Simulation summary

Task: estimate the r2SCAN+rVV10 + harmonic transition-state theory on rescaled r2SCAN geometries and vibrations result for O migration by the interstitial mechanism in TiTaN2 [I41/amd] (on the way O takes a site of N and pushes that atom out, in the fastest direction, along [001], under 1 bar of O2, as if the solution stayed dilute and no compound formed) (remark: not checked against measurements; the real crystal is probably full of vacancies, unlike this ideal one; one saddle of the network is mostly a move of host atoms, with an assumed prefactor).
Answer: log10 of the permeability in atoms/(m s) (100 °C) -7.2, log10 of the permeability in atoms/(m s) (400 °C) 3.8 and log10 of the permeability in atoms/(m s) (800 °C) 8.9

Task: estimate the r2SCAN on r2SCAN+rVV10 geometries result for a Cl atom (in Cl3Ti; bonded to Ti; one of 2 alike) of the adsorbed product of the step O-H* + TiCl4 → O-TiCl3* + HCl on SnO2(110) (rutile), hydroxylated, with 4.7 terminal OH/nm² and 4.7 bridging OH/nm² (0.78 nm⁻² coverage) (remark: the product may have lower forms).
Answer: Bader charge of Cl (ground state) -0.57 e, Bader charge of Cl (with the core hole, counting its charge) 0.09 e, adsorbate's gain of Bader electrons with the core hole (which overstates the charge transfer) 0.22 and range of the initial-state Cl 2p3/2 shifts over the like atoms (highest less lowest) 0.13 eV

Q: What does r²SCAN give for vacancy-assisted Zn migration in HfC (hafnium carbide) [#225] (substitutional on the Hf site, paired with a Hf vacancy, chemical potentials limited by the elemental phases or spontaneous vacancy formation, competing compounds neglected) (remark: this method missed its lab check; diffusion in real samples may be far faster)?
A: The activation energy of diffusion with equilibrium vacancies (Hf-rich) is 11.11 eV and the activation energy of diffusion with equilibrium vacancies (C-rich) is 9.67 eV.

Q: What does r2SCAN+rVV10 give for an unsupported 6-cation-layer (100) slab cleaved from ferroelectric o-ZrO2 (Pca21) (polar along c, 1 × (2 N in place of 3 O) on each face of the 26 Å² cell) (remark: not checked against measurements)?
A: The mean bond length in cation layer 1 (counted from the surface, mean of both faces) is 2.085 Å, the mean bond length in cation layer 2 (counted from the surface, mean of both faces) is 2.138 Å and the mean bond length in cation layer 3 (counted from the surface, mean of both faces) is 2.146 Å.

Task: estimate the transition-state theory on r2SCAN+rVV10 result for a single Na atom adsorbed on Ru(0001) with a monolayer of H in the fcc hollow sites (remark: this method missed its lab check on barriers; only a scale, as the barrier is under 3 kT).
Answer: rate per path of hopping in the easiest direction (250 °C) 3.1e+11 s⁻¹ and rate per path of hopping in the easiest direction (400 °C) 5.4e+11 s⁻¹

Q: What does CCSD(T)//ωB97X-D3(BJ) give for the gas-phase ion-pair formation e⁻ + In(MeCp)Me → InMe⁺ + MeCp⁻ + e⁻ (remark: not checked against measurements)?
A: The thermochemical threshold energy at 0 K is 6.90 eV.

Q: What does r2SCAN+rVV10 give for polar orthorhombic (Pca21) HfO2 with Ca on 6.25% of the cation sites and compensating vacancies on 3.12% of the O sites ((111) film at +2% biaxial strain, one quasi-random Hf30Ca2O62 cell, uniform polarization reversal with the polar and spacer layers swapping roles) (remark: this method missed its lab check; real films switch at far lower fields)?
A: The intrinsic coercive field from the path's steepest slope (forward) is 7.9 MV/cm and the intrinsic coercive field from the path's steepest slope (backward) is 5.5 MV/cm.

Q: What does r2SCAN ΔSCF give for a Hf atom (bonded to 8 O at 2.01 to 2.36 Å; bonded to the added O; 3.1 Å into the monoclinic HfO2(010) from the electrode's outer plane) at interstitial O (1.3 Å outside the electrode's outer plane) in a stack of sandwich of m-phase HfO2(010) between tungsten (110) slabs (oxygen content raised by 5.6 atoms per nm²) (remark: atoms' shifts narrowly missed their lab check; one small model of the interface; a final state screened by an electron from the metal, up to 1 eV under the poorly screened one; the oxide's binding energies are probably too high)?
A: The difference of the Hf 4f binding energy from that of gaseous HfF4 (the solid's counted from the Fermi level, and the gas's from the vacuum level) is -8.36 eV.

Q: What does r2SCAN on HSE06 geometries give for a nearest-neighbor Be_Ga–Li_i pair in monoclinic gallium oxide (charge +1, spin 1/2, on the Ga site with 4 O at a mean 1.84 Å, about Cs symmetry, nucleus: Ga with 6 O at 1.91 to 2.08 Å, 2.08 Å from the atom with the most spin, mean of 2 alike) (remark: the isotropic part lacks core polarization; in a test radical the isotropic part was over 25% off the all-electron value)?
A: The isotropic ⁶⁹Ga hyperfine coupling a is -55.7 MHz and the axial ⁶⁹Ga hyperfine coupling b (A∥ = a + 2b) is 0.50 MHz.

Task: estimate the rev-vdW-DF2 result for SiH3 on Si-terminated CoSi2(111) pre-covered with 2.7 Cp nm⁻² (slab cell with a surface area of 1.49 nm²) (remark: the search may have missed a lower arrangement of the layer).
Answer: shortest bond from adsorbate Si to surface Co 2.32 Å, shortest bond from adsorbate Si to surface Si 2.83 Å and longest Si-H bond length within the adsorbate 1.51 Å

Q: What does PBEsol give for Pca2₁ Hf0.5Zr0.5O2 with Mg on 6.25% and W on 6.25% of the cation sites (0 GPa, Hf14Zr14Mg2W2O64 quasirandom supercell, single configuration, single domain, 1-axis on the long axis, 3-axis on the polarization vector as defined from cubic fluorite) (remark: not checked against measurements)?
A: The piezoelectric constant d33 is -2.3 pm/V, the piezoelectric constant d31 is -4.7 pm/V, the piezoelectric constant d32 is -1.9 pm/V, the piezoelectric constant d15 is -4.1 pm/V, the piezoelectric constant d24 is 8.9 pm/V and the piezoelectric constant d33,f of a clamped film (along c) is -4.21 pm/V.

Q: What does r2SCAN ΔSCF on r2SCAN+rVV10 geometries give for an O atom (in C2H6O3P; bonded to C and P; one of 2 alike) of the adsorbed product of the step O-H* + PO(OMe)3 → O-PO(OMe)2* + MeOH on (101) face of alpha-cristobalite SiO2 carrying 4.9 hydroxyls per square nanometre as single silanols (0.61 nm⁻² coverage) (remark: its lab check passed, but had no case like this; the product may have lower forms)?
A: The core-level O 1s binding energy (from the vacuum level of the adsorbate-free surface, calibrated to one measured line) is 539.32 eV, the core-level O 1s binding-energy shift (relative to the substrate's own line) is 1.34 eV, the initial-state part of the O 1s shift (relative to the substrate's own line) is 1.00 eV and the final-state (screening) part of the O 1s shift (relative to the substrate's own line) is 0.34 eV.